At the r²SCAN level, a Zn atom (bonded to 4 O; 3.42 Å from the defect) at an O vacancy holding two H (charge +2; as one H on metal and a hydroxyl; the missing O was bonded to 4 In; nearest metals In at 2.2 Å, In at 2.2 Å, In at 2.5 Å, Zn at 3.0 Å and In at 3.1 Å) in amorphous In-Ga-Zn-O (In:Ga:Zn = 2:1:3) (remark: not checked against measurements; a learned potential made the glass; includes a lasting rearrangement of the glass; without the cell's charged background, about 0.2 eV higher per unit of positive charge; with the core hole its sign may differ) shows an initial-state Zn 1s core-level binding energy shift relative to the Zn average in the defect-free film of 0.51 eV and a Zn 1s BE shift (initial state only, same atom, defective minus pristine) of 0.38 eV.
According to HSE06, cation-codoped polar orthorhombic Hf0.5Zr0.5O2 containing Ge (3.12% of cation sites) and Ce (3.12% of cation sites) (cell and ions relaxed to zero stress, single Hf15Zr15GeCeO64 SQS cell, single-domain state, 1 along the long axis, 3 along P measured from the fluorite phase) (remark: not checked against measurements) has an elastic constant C11 of 324 GPa, an elastic constant C22 of 401 GPa, an elastic constant C33 of 399 GPa, an elastic constant C23 of 134 GPa, an elastic constant C13 of 95 GPa and an elastic constant C12 of 126 GPa.